Relaxed structures from a DFT study of interstitial Mg at the perfect screw dislocation in BN (F-43m)

They can include metastable forms and reference structures, such as a clean host or a free molecule. Learned potentials proposed many of the starting structures, and made any amorphous part.

The defect in the perfect supercell (B288MgN288, charge -2), relaxed in r2SCAN:
577
Lattice="13.2641 -12.5055 0 13.2641 12.5055 0 0 0 10.2107" pbc="T T T"
N 13.259 -10.933 0
B 14.727 -10.42 0.003
N 14.718 -8.86 0.004
B 11.782 -8.329 0.001
B 16.192 -8.343 0.008
N 11.779 -6.767 0.002
N 16.178 -6.782 0.003
B 13.252 -6.25 0.002
B 17.663 -6.265 0.015
B 8.84 -6.244 0
N 8.841 -4.683 0.002
N 13.251 -4.687 0.002
B 5.898 -4.162 0
B 10.314 -4.163 0.002
B 14.727 -4.169 -0.001
N 5.898 -2.604 0.002
N 10.317 -2.603 0.003
B 2.945 -2.086 0
B 7.371 -2.08 0.004
B 11.792 -2.081 0.002
N 2.938 -0.532 0.002
N 7.371 -0.526 0.007
N 11.794 -0.52 0.002
B 4.405 -0.016 0.006
B 8.846 0.001 0.006
B 13.268 0.003 0
N 4.387 1.52 0.01
N 8.849 1.552 0.011
B 5.851 2.026 0.016
B 10.319 2.09 0.004
N 5.809 3.518 0.027
B 7.28 4.01 0.149
N 7.013 5.312 0.486
Mg 21.353 -4.228 1.223
B 12.521 -10.411 1.277
N 12.516 -8.85 1.279
N 16.896 -8.893 1.296
B 9.575 -8.326 1.276
B 13.985 -8.336 1.281
N 9.574 -6.764 1.277
N 13.977 -6.773 1.281
B 15.449 -6.257 1.285
B 6.633 -6.244 1.275
B 11.046 -6.246 1.278
N 19.632 -4.831 1.257
N 6.635 -4.684 1.277
N 11.047 -4.685 1.279
N 15.448 -4.691 1.279
B 8.106 -4.162 1.278
B 12.521 -4.165 1.279
B 16.924 -4.175 1.275
N 3.687 -2.606 1.277
N 8.108 -2.604 1.28
N 12.525 -2.603 1.278
N 16.939 -2.603 1.272
N 21.377 -2.373 1.259
B 5.158 -2.084 1.28
B 9.582 -2.082 1.28
B 14.002 -2.083 1.276
B 18.427 -2.086 1.266
B 22.84 -2.034 1.263
N 0.734 -0.519 1.276
N 5.153 -0.533 1.284
N 9.585 -0.526 1.283
N 14.003 -0.519 1.275
N 18.421 -0.508 1.268
N 22.867 -0.465 1.269
B 2.2 -0.005 1.279
B 6.63 -0.01 1.29
B 11.057 0.002 1.279
B 15.479 0.002 1.272
B 19.895 0.023 1.268
B 24.322 0.025 1.272
N 6.626 1.528 1.298
N 2.19 1.552 1.283
N 11.06 1.561 1.279
N 15.479 1.568 1.272
N 19.893 1.587 1.27
N 24.319 1.586 1.274
B 8.124 2.037 1.32
B 3.658 2.064 1.287
B 12.532 2.087 1.275
B 16.952 2.091 1.271
B 21.367 2.101 1.272
N 12.538 3.647 1.273
N 16.953 3.655 1.271
N 21.367 3.663 1.274
B 5.091 4.125 1.305
B 9.574 4.173 1.274
B 14.008 4.172 1.271
B 18.424 4.179 1.272
N 9.619 5.742 1.268
N 14.019 5.734 1.27
N 18.427 5.741 1.273
B 11.068 6.257 1.272
B 15.483 6.257 1.271
N 11.085 7.826 1.266
N 15.488 7.819 1.272
B 12.537 8.34 1.27
B 16.953 8.341 1.275
N 12.538 9.909 1.27
B 14.001 10.423 1.273
N 18.245 -6.831 1.366
B 19.701 -6.364 1.436
N 8.136 3.537 1.352
B 19.108 -4.209 2.527
N 19.155 -2.607 2.533
N 23.585 -2.596 2.546
B 16.212 -2.084 2.548
B 20.643 -2.044 2.526
N 16.211 -0.515 2.547
N 25.055 -0.511 2.549
B 17.688 0.005 2.544
B 22.106 0.022 2.546
N 17.686 1.574 2.546
B 14.743 2.087 2.548
B 19.158 2.098 2.548
N 14.747 3.65 2.547
N 19.159 3.662 2.549
B 16.217 4.174 2.547
N 16.222 5.737 2.547
B 13.278 6.255 2.547
B 17.69 6.26 2.549
N 13.286 7.819 2.548
B 14.746 8.339 2.548
B 11.787 10.422 2.545
N 13.254 -10.94 2.555
B 14.722 -10.424 2.559
N 14.71 -8.864 2.564
N 10.309 -8.846 2.553
B 11.78 -8.33 2.555
B 16.177 -8.347 2.57
N 7.368 -6.764 2.551
N 11.777 -6.768 2.556
N 16.14 -6.783 2.587
B 13.248 -6.25 2.559
B 17.596 -6.27 2.597
B 8.84 -6.244 2.553
N 8.841 -4.684 2.555
N 13.25 -4.687 2.557
N 17.614 -4.693 2.58
B 5.898 -4.163 2.553
B 10.314 -4.164 2.556
B 14.725 -4.168 2.557
N 5.898 -2.606 2.556
N 10.317 -2.605 2.557
N 14.732 -2.603 2.552
B 2.948 -2.082 2.553
B 7.371 -2.084 2.559
B 11.792 -2.082 2.555
N 2.944 -0.523 2.556
N 7.372 -0.533 2.565
N 11.794 -0.522 2.555
N 20.621 -0.471 2.561
B 4.418 -0.002 2.559
B 8.852 -0.014 2.571
B 13.268 0.002 2.551
B 26.522 0.002 2.552
N 8.858 1.524 2.583
N 4.41 1.553 2.563
N 13.271 1.563 2.55
N 22.104 1.587 2.55
B 5.891 2.076 2.566
B 10.324 2.08 2.56
B 23.576 2.097 2.551
N 5.88 3.629 2.575
N 10.331 3.639 2.558
B 7.375 4.153 2.594
B 11.798 4.169 2.55
B 20.631 4.18 2.55
N 11.819 5.73 2.551
B 8.86 6.244 2.581
N 17.692 7.821 2.551
B 10.337 8.317 2.574
N 14.744 9.903 2.55
N 7.35 5.72 2.667
N 8.966 7.736 2.734
B 12.518 -10.418 3.831
N 12.512 -8.854 3.834
N 16.931 -8.863 3.842
B 9.574 -8.328 3.829
B 13.982 -8.337 3.838
N 9.573 -6.765 3.83
N 13.969 -6.773 3.843
B 15.437 -6.254 3.848
B 6.633 -6.244 3.828
B 11.045 -6.247 3.833
N 6.635 -4.684 3.829
N 11.047 -4.685 3.833
N 15.443 -4.687 3.841
N 19.889 -4.692 3.821
B 8.107 -4.163 3.832
B 12.52 -4.165 3.833
B 16.922 -4.168 3.836
B 21.402 -4.191 3.838
N 3.69 -2.602 3.829
N 8.109 -2.606 3.835
N 12.524 -2.603 3.831
N 16.939 -2.598 3.826
N 21.377 -2.597 3.814
B 5.161 -2.08 3.832
B 9.584 -2.085 3.837
B 14.001 -2.082 3.829
B 18.426 -2.085 3.81
B 22.844 -2.084 3.814
N 0.737 -0.517 3.829
N 5.159 -0.522 3.836
N 9.588 -0.533 3.842
N 14.003 -0.519 3.827
N 18.42 -0.509 3.819
N 22.843 -0.508 3.822
B 2.207 0.002 3.832
B 6.634 0 3.839
B 11.06 -0.002 3.834
B 15.478 0.003 3.824
B 19.893 0.022 3.823
B 24.313 0.004 3.823
N 2.202 1.563 3.835
N 6.633 1.554 3.844
N 11.065 1.556 3.834
N 15.479 1.568 3.823
N 19.891 1.587 3.828
N 24.311 1.572 3.828
B 3.677 2.084 3.838
B 8.113 2.073 3.849
B 12.536 2.083 3.828
B 16.951 2.091 3.822
B 21.366 2.099 3.826
N 12.543 3.643 3.826
N 16.954 3.655 3.822
N 21.366 3.662 3.827
B 5.149 4.169 3.845
B 9.596 4.152 3.842
B 14.011 4.17 3.823
B 18.424 4.179 3.824
N 9.611 5.689 3.844
N 14.022 5.732 3.822
N 18.428 5.741 3.825
B 11.076 6.243 3.827
B 15.487 6.257 3.823
N 11.108 7.813 3.842
N 15.49 7.82 3.824
B 12.55 8.335 3.83
B 16.956 8.342 3.826
N 12.538 9.905 3.824
B 14.003 10.424 3.825
N 18.391 -6.779 3.858
N 8.115 3.624 3.86
B 6.632 6.249 3.867
B 13.261 -12.502 5.104
N 13.257 -10.938 5.107
B 14.731 -10.418 5.11
N 14.724 -8.857 5.113
N 10.308 -8.849 5.106
B 11.779 -8.332 5.109
B 16.202 -8.334 5.117
N 7.368 -6.764 5.104
N 11.775 -6.769 5.111
N 16.187 -6.773 5.118
B 17.672 -6.252 5.118
B 8.839 -6.245 5.107
B 13.246 -6.25 5.114
N 8.841 -4.684 5.108
N 13.248 -4.686 5.111
N 17.67 -4.683 5.105
B 5.9 -4.161 5.105
B 10.314 -4.165 5.11
B 14.724 -4.165 5.11
B 19.161 -4.161 5.085
N 5.9 -2.601 5.108
N 10.318 -2.606 5.111
N 14.731 -2.6 5.106
N 19.156 -2.59 5.087
N 23.59 -2.6 5.096
B 2.952 -2.079 5.105
B 7.372 -2.08 5.111
B 11.792 -2.083 5.109
B 16.211 -2.078 5.1
B 20.638 -2.079 5.085
N 2.949 -0.517 5.108
N 7.373 -0.522 5.114
N 11.796 -0.523 5.109
N 16.21 -0.512 5.1
N 20.632 -0.504 5.095
N 25.055 -0.514 5.101
B 4.422 0.005 5.111
B 8.849 -0.001 5.117
B 13.269 0.001 5.105
B 17.686 0.01 5.094
B 22.105 0.007 5.096
N 4.419 1.564 5.114
N 8.852 1.553 5.122
N 13.273 1.561 5.103
N 17.685 1.576 5.097
N 22.103 1.577 5.101
B 5.897 2.088 5.117
B 10.328 2.078 5.113
B 14.745 2.086 5.1
B 19.158 2.099 5.1
B 23.574 2.091 5.103
N 5.893 3.645 5.121
N 10.337 3.628 5.112
N 14.751 3.648 5.099
N 19.159 3.662 5.102
B 7.376 4.168 5.122
B 11.807 4.162 5.102
B 16.22 4.174 5.099
B 20.631 4.18 5.103
N 7.374 5.73 5.108
N 11.823 5.723 5.096
N 16.227 5.737 5.098
B 8.861 6.244 5.098
B 13.287 6.252 5.096
B 17.693 6.261 5.101
N 8.857 7.816 5.123
N 13.296 7.817 5.1
N 17.696 7.823 5.102
B 10.335 8.333 5.098
B 14.755 8.341 5.101
N 14.748 9.905 5.102
B 11.794 10.422 5.097
B 6.64 6.259 6.344
B 12.521 -10.416 6.382
N 12.517 -8.853 6.384
N 16.941 -8.856 6.392
B 9.574 -8.328 6.381
B 13.991 -8.333 6.388
N 9.573 -6.766 6.383
N 13.984 -6.771 6.388
N 18.412 -6.77 6.385
B 15.462 -6.25 6.39
B 6.633 -6.243 6.38
B 11.044 -6.247 6.385
N 6.636 -4.682 6.382
N 11.046 -4.686 6.386
N 15.459 -4.684 6.383
N 19.892 -4.667 6.352
B 8.107 -4.162 6.384
B 12.52 -4.165 6.385
B 16.943 -4.164 6.378
B 21.382 -4.165 6.36
N 3.693 -2.599 6.38
N 8.109 -2.603 6.386
N 12.525 -2.603 6.385
N 16.942 -2.593 6.373
N 21.375 -2.588 6.364
B 5.163 -2.077 6.384
B 9.582 -2.081 6.388
B 14.001 -2.081 6.382
B 18.421 -2.061 6.362
B 22.848 -2.079 6.369
N 0.739 -0.515 6.38
N 5.161 -0.517 6.387
N 9.585 -0.522 6.391
N 14.003 -0.518 6.381
N 18.418 -0.498 6.366
N 22.845 -0.508 6.373
B 2.211 0.006 6.383
B 6.636 0.006 6.39
B 11.06 0 6.387
B 15.478 0.004 6.378
B 19.897 0.014 6.369
B 24.316 0.006 6.376
N 2.206 1.567 6.386
N 6.635 1.564 6.393
N 11.065 1.555 6.386
N 15.479 1.568 6.377
N 19.894 1.581 6.373
N 24.313 1.573 6.379
B 3.683 2.091 6.39
B 8.112 2.089 6.396
B 12.537 2.082 6.38
B 16.951 2.091 6.375
B 21.367 2.096 6.376
N 8.117 3.644 6.396
N 12.548 3.64 6.375
N 16.954 3.656 6.376
N 21.366 3.66 6.378
B 5.158 4.177 6.396
B 9.596 4.163 6.382
B 14.017 4.168 6.374
B 18.424 4.18 6.377
N 9.616 5.724 6.355
N 14.035 5.731 6.367
N 18.428 5.742 6.378
B 11.087 6.249 6.362
B 15.494 6.257 6.372
N 11.087 7.817 6.364
N 15.499 7.821 6.374
B 12.552 8.339 6.369
B 16.96 8.344 6.378
N 12.541 9.906 6.373
B 14.008 10.426 6.377
N 7.382 5.746 7.548
N 17.668 -4.673 7.646
B 19.147 -4.107 7.622
N 19.149 -2.555 7.625
N 23.597 -2.592 7.642
B 20.639 -2.059 7.641
N 20.633 -0.493 7.642
B 17.687 0.01 7.65
B 22.107 0.015 7.649
B 19.158 2.1 7.65
B 11.812 4.167 7.647
N 11.857 5.728 7.621
B 8.881 6.257 7.611
B 13.303 6.254 7.635
N 8.865 7.828 7.595
N 13.311 7.822 7.636
B 10.35 8.341 7.632
B 14.761 8.343 7.646
B 11.8 10.428 7.649
B 13.263 -12.499 7.655
N 13.259 -10.935 7.657
B 14.732 -10.416 7.661
N 14.726 -8.855 7.663
N 10.31 -8.847 7.657
B 11.782 -8.331 7.659
B 16.206 -8.333 7.669
N 7.368 -6.763 7.657
N 11.779 -6.768 7.66
N 16.192 -6.771 7.662
B 8.839 -6.244 7.659
B 13.253 -6.249 7.662
B 17.68 -6.25 7.669
N 8.841 -4.683 7.66
N 13.251 -4.686 7.659
B 5.899 -4.161 7.658
B 10.314 -4.163 7.661
B 14.728 -4.167 7.657
N 5.9 -2.601 7.66
N 10.317 -2.603 7.662
N 14.733 -2.6 7.657
B 2.954 -2.078 7.656
B 7.372 -2.079 7.662
B 11.792 -2.081 7.661
B 16.213 -2.079 7.653
N 2.95 -0.516 7.659
N 7.373 -0.522 7.664
N 11.795 -0.521 7.662
N 16.211 -0.513 7.652
N 25.058 -0.509 7.651
B 4.423 0.006 7.663
B 8.846 0.006 7.668
B 13.269 0.002 7.659
N 4.419 1.565 7.666
N 8.847 1.566 7.671
N 13.272 1.563 7.657
N 17.686 1.576 7.651
N 22.105 1.581 7.651
B 5.898 2.092 7.672
B 10.325 2.085 7.661
B 14.744 2.087 7.655
B 23.576 2.095 7.654
N 10.335 3.634 7.651
N 14.75 3.649 7.653
N 5.895 3.651 7.672
N 19.159 3.663 7.652
B 7.368 4.193 7.67
B 16.219 4.174 7.653
B 20.631 4.181 7.654
N 16.226 5.737 7.652
B 17.692 6.261 7.654
N 17.695 7.823 7.656
N 14.753 9.908 7.652
B 19.875 -6.094 8.72
N 9.721 5.715 8.834
B 12.522 -10.413 8.934
N 12.517 -8.851 8.935
N 16.934 -8.86 8.944
B 9.575 -8.326 8.933
B 13.99 -8.334 8.938
N 9.574 -6.764 8.934
N 13.983 -6.772 8.937
N 18.414 -6.762 8.933
B 15.459 -6.254 8.937
B 6.633 -6.243 8.933
B 11.047 -6.246 8.936
N 6.635 -4.683 8.935
N 11.047 -4.685 8.937
N 15.449 -4.687 8.928
N 19.867 -4.57 8.854
B 8.106 -4.161 8.936
B 12.522 -4.165 8.936
B 16.926 -4.169 8.923
B 21.431 -4.131 8.873
N 3.69 -2.603 8.934
N 8.108 -2.602 8.938
N 12.525 -2.603 8.936
N 16.942 -2.596 8.927
N 21.388 -2.559 8.909
B 5.16 -2.08 8.936
B 9.582 -2.08 8.938
B 14.002 -2.082 8.934
B 18.426 -2.075 8.926
B 22.858 -2.059 8.922
N 0.741 -0.512 8.931
N 5.157 -0.525 8.938
N 9.584 -0.522 8.94
N 14.004 -0.518 8.934
N 18.42 -0.503 8.925
N 22.85 -0.492 8.923
B 2.208 0.003 8.935
B 6.634 0.001 8.94
B 11.058 0.004 8.938
B 15.479 0.003 8.931
B 19.894 0.028 8.921
B 24.32 0.015 8.929
N 2.201 1.564 8.937
N 6.628 1.551 8.944
N 11.061 1.562 8.937
N 15.479 1.568 8.931
N 19.892 1.59 8.922
N 24.315 1.579 8.931
B 3.675 2.083 8.943
B 12.533 2.087 8.934
B 16.952 2.091 8.929
B 21.367 2.101 8.927
N 12.542 3.647 8.929
N 16.954 3.655 8.929
N 21.367 3.664 8.93
B 9.601 4.181 8.93
B 14.011 4.172 8.929
B 18.424 4.179 8.93
N 14.025 5.734 8.925
N 18.427 5.741 8.931
B 11.131 6.254 8.882
B 15.487 6.258 8.928
N 11.154 7.834 8.878
N 15.492 7.821 8.928
B 12.574 8.345 8.904
B 16.956 8.343 8.932
N 12.552 9.916 8.921
B 14.009 10.43 8.928
B 8.104 2.101 8.953
N 8.097 3.673 8.967
B 5.166 4.168 8.96
B 7.627 6.082 9.816
N 9.077 7.866 9.959
B 9.104 6.376 10.077
B 10.404 8.39 10.141
B 13.264 -12.495 10.208
N 10.311 -8.844 10.209
N 7.368 -6.763 10.209
N 17.623 -4.691 10.185
B 19.104 -4.198 10.193
N 14.733 -2.603 10.209
N 19.155 -2.594 10.206
N 23.62 -2.552 10.191
B 16.213 -2.083 10.207
B 20.644 -2.031 10.207
N 16.212 -0.515 10.206
N 20.622 -0.464 10.182
N 25.067 -0.496 10.204
B 17.689 0.007 10.204
B 22.108 0.028 10.201
N 13.27 1.565 10.209
N 17.687 1.575 10.205
N 22.105 1.59 10.203
B 14.743 2.088 10.207
B 19.158 2.099 10.204
B 23.578 2.1 10.208
N 10.328 3.647 10.209
N 14.747 3.65 10.206
N 19.159 3.662 10.206
B 11.799 4.175 10.206
B 16.217 4.174 10.206
B 20.631 4.181 10.207
N 11.825 5.732 10.196
N 16.223 5.737 10.206
B 13.281 6.256 10.203
B 17.69 6.26 10.208
N 13.291 7.821 10.201
N 17.693 7.821 10.209
B 14.748 8.34 10.206
N 14.744 9.902 10.207
B 11.805 10.447 10.201
